According to r²SCAN, the bismuth indium oxide Bi<sub>2</sub>In<sub>4</sub>O<sub>9</sub> (Pbam) has a mass per unit volume of 7.29 g/cc, an energy relative to competing phases of 68 meV/atom and an E<sub>coh</sub> per atom of 4.24 eV atom⁻¹.
According to r²SCAN, CuSi (Immm) has a mass per unit volume of 5.52 g/cc, an energy relative to competing phases of 128 meV/atom, an E<sub>coh</sub> per atom of 4.20 eV atom⁻¹ and a Fermi-level density of states of 0.24 per eV per atom.
At the r2SCAN+rVV10 level, WTeO<sub>6</sub> (P2<sub>1</sub>/c) shows a mass per unit volume of 7.01 g/cc, an energy relative to competing phases of 26 meV/atom and an E<sub>coh</sub> per atom of 5.15 eV atom⁻¹.
According to r2SCAN+rVV10, L12 Cu<sub>3</sub>Pd (Pm-3m) has a mass per unit volume of 10.09 g/cc, an energy relative to competing phases of -10 meV/atom, an E<sub>coh</sub> per atom of 4.31 eV atom⁻¹ and a Fermi-level density of states of 0.37 per eV per atom.
According to r²SCAN, CrBi<sub>7</sub>Si<sub>8</sub>O<sub>28</sub> (P1) has a mass per unit volume of 6.31 g/cc, an energy relative to competing phases of 59 meV/atom and an E<sub>coh</sub> per atom of 5.39 eV atom⁻¹.
At the r²SCAN level, V<sub>2</sub>O<sub>5</sub>P (I4<sub>1</sub>/amd) shows a mass per unit volume of 3.94 g/cc, an energy relative to competing phases of -2 meV/atom, an E<sub>coh</sub> per atom of 5.91 eV atom⁻¹ and a Fermi-level density of states of 0.13 per eV per atom.
According to r²SCAN, HfTi2C2 (C2/c) has a mass per unit volume of 7.61 g/cc, an energy relative to competing phases of 81 meV/atom, an E<sub>coh</sub> per atom of 7.02 eV atom⁻¹ and a Fermi-level density of states of 0.48 per eV per atom.
According to r²SCAN, TaW4N6 (P63/mcm) has a mass per unit volume of 14.13 g/cc, an energy relative to competing phases of 79 meV/atom, an E<sub>coh</sub> per atom of 6.84 eV atom⁻¹ and a Fermi-level density of states of 0.16 per eV per atom.